Computed values

crystal, case, method, remark, result
gaseous TaBr2I3, -, ωB97X-D3(BJ), -, dipole moment 0.01 D
bare Al(111), "C atom (bonded to H, O and 2 C) of intact adsorbed iPrOH, coverage 0.91 per nm²", r²SCAN ΔSCF on r²SCAN+rVV10 geometries, not checked against measurements, "initial-state part of the C 1s shift (relative to C bonded to H, O and 2 C in gaseous iPrOH, after adding the adsorbate-free surface's work function) 1.64 eV"
the gas-phase dissociative electron attachment e⁻ + In(SiCl3)Cl2 → InCl2 + SiCl3⁻, -, CCSD(T)//ωB97X-D3(BJ), not checked against measurements, thermochemical threshold energy at 0 K -0.35 eV
a-GaZnO (Ga:Zn = 5:1), "O atom (of a hydroxyl; neighbours Ga at 1.87 Å (which has 4 O), Ga at 1.91 Å (4 O); H at 1.009 Å; 1.01 Å from the defect) at interstitial H (charge +1; as a hydroxyl; nearest metals Ga at 2.4 Å, Ga at 2.5 Å, Ga at 2.5 Å, Zn at 3.0 Å and Ga at 3.1 Å)", HSE06 ΔSCF on r²SCAN geometries, "a learned potential made the glass; without the cell's charged background, about 0.2 eV higher per unit of positive charge", core-level O 1s binding-energy shift (relative to its element's mean in the defect-free film) 1.93 eV